Simulation summary

Crystal  Space group  System  Theory  Remark  Result
Ga2SSeTe  Cm, no. 8  -  mTASK  -  average electron effective mass 0.40 m_e
ScInN2  R-3m  -  PBEsol on HSE06 bands + SOC  doubtful  directionally averaged electron mobility at 300 K 113.9 cm²/(V s); in-plane (basal) electron mobility at 300 K 111.5 cm²/(V s); electron mobility along the c axis at 300 K 118.7 cm²/(V s); directionally averaged electron mobility in the plane of the applied strain at T = 300 K 111.5 cm²/(V s); mobility of electrons along the normal to the strained plane at T = 300 K 118.7 cm²/(V s); directionally averaged hole mobility at 300 K 163.9 cm²/(V s)
Co2NiPt3Cu6  C2/m, no. 12  -  SevenNet-0 (machine-learned potential)  -  cell volume per atom 13.0 Å³ per atom
Cu3Sc2AlO6  C2/m, no. 12  -  r²SCAN-L  doubtful  hole effective mass (harmonic mean over directions) 2.994 m_e
Li3RhO4  Cmmm, no. 65  -  r²SCAN  not the ground state; without LO-TO splitting  highest optical phonon frequency at Γ 668 cm⁻¹
CaZrP2O8  P-3m1, no. 164  -  r²SCAN  -  formation energy -2.99 eV per atom
Ag10InSn  C2/m, no. 12  under biaxial strain of -3% in the (001) plane  PBEsol  -  cell volume per atom 17.3 Å³ per atom
RbSr2TlI6  R3, no. 146  -  HSE06  -  density 4.085 g/cc; mean nearest-neighbour (NN) spacing 3.343 Å; lattice parameter along the a axis 8.770 Å; unit-cell edge length c 22.45 Å; average distance between Sr and its 6 nearest neighbours 3.293 Å
TiNbAl6  Cmmm, no. 65  -  r²SCAN  -  electron-phonon resistivity at 300 K 15.0 uOhm cm
Sc6Sn2N  Fm-3m, no. 225  -  LDA  -  density of electronic states g(E) within roughly 0.2 eV on either side of the Fermi level 0.998 states/eV per atom
ordered Sn0.5Ge0.5  R-3m, no. 166  -  PET-MAD-S 1.6 (machine-learned potential)  -  cell volume per atom 29.5 Å³ per atom
Ga5AlP2As4  R3  +2.4% uniaxial strain along [1-100]  GFN1-xTB (tight binding)  -  lowest q = 0 optical phonon frequency ν_opt (minus sign if imaginary) 54.57 cm⁻¹
RuIrGeSi  P4mm, no. 99  -  PET-OMat-S (machine-learned potential)  -  elastic modulus C11 385.1 GPa; elastic modulus C12 103.5 GPa; elastic modulus C13 135.2 GPa; elastic modulus C33 341.1 GPa; elastic modulus C44 -18.91 GPa
Sc2GaN3  P-3m1, no. 164  -  PBEsol  -  cell volume per atom 10.6 Å³ per atom
potassium calcium bromide  Cmcm, no. 63  -  r²SCAN  -  formation energy -2.32 eV per atom
Cu2GaBS4  I-4, no. 82  +3% axial strain in the [100] direction  LC-ωPBE  -  cell volume per atom 16.1 Å³ per atom